Cu1 Pd1 Sc1 Y1 (space group Amm2) by rMS-RPBEl (remark: doubtful: it includes the strain energy of another functional's geometry) -> formation energy per atom -0.6 eV/atom
Mo2PtRh (space group I4/mmm) by PBEsol -> Debye temperature from elastic constants 471.0 K
Ba4Sn3GeO12 (space group P1) by r2SCAN+D3(BJ)-ATM -> m_e* 0.48 m_0
calcium oxide by B3LYP -> calculated band gap 5.7 eV; vs lab value: band gap = 6.9 eV (direct, from optical data)
ScAuO2 (space group R-3m) by OFR2 -> mean atomic volume 14 A^3/atom
Co1 Pd1 Si2 (space group P2₁) by MACE-MPA-0 (machine-learned potential) -> Hill-averaged shear modulus G_H 55.41 GPa, polycrystalline Young's modulus (Hill) 152.0 GPa, Poisson's ratio (Voigt–Reuss–Hill average) 0.371, aggregate compressional wave velocity V_P 6.029 km/s, transverse sound velocity v_t of the polycrystalline aggregate 2.728 km/s, Debye temperature from elastic constants 396.2 K
ordered Mg₀.₅Zn₀.₅La (space group Fm-3m) by WC -> calculated band gap 0.0 eV
Au2 Sb1 Sn1 (space group R-3m), -1.5% isotropic strain within the (11-20) plane by HSE06 (remark: without LO-TO splitting) -> ω_max(Γ) 132 cm⁻¹
Sc2 Zn1 Zr3 (space group P4/mmm) by r2SCAN -> electronic density of states near the Fermi level (within about 0.2 eV) 1.177 states/eV per atom
BaSr2NiS3O (space group C2/c) by HSE06 -> mean atomic volume 25 A^3/atom
Ni3 Pt1 S6 (space group R3) by HSE06 -> mean atomic volume 15 A^3/atom
Ni1 Sn1 Zr4 (space group I422) by PBEsol -> B_0 121 GPa
Na1 Rh1 Te2 (space group R-3m) by evGW0@PBEsol -> calculated band gap 1.0 eV
Mg1 Ni2 O3 (space group C2/m) by PBEsol+SOC -> maximum atom-resolved spin moment 1.327 μ_B, largest magnitude of the atomic orbital moment μ_L 0.122 μ_B
Ge1 Ir1 (space group P6₃/mmc) by PBEsol -> c13 152.9 GPa, c33 439.9 GPa, c44 121.3 GPa, Poisson's ratio (Voigt–Reuss–Hill average) 0.346, aggregate compressional wave velocity V_P 4.719 km/s, transverse sound velocity v_t of the polycrystalline aggregate 2.291 km/s
Mo2 S2 Se4 W1 (space group Cm), uniaxial ε_[010] = +2.4%, ε_⊥ = 0 by GFN1-xTB (tight binding) (remark: without LO-TO splitting) -> ω_max(Γ) 374 cm⁻¹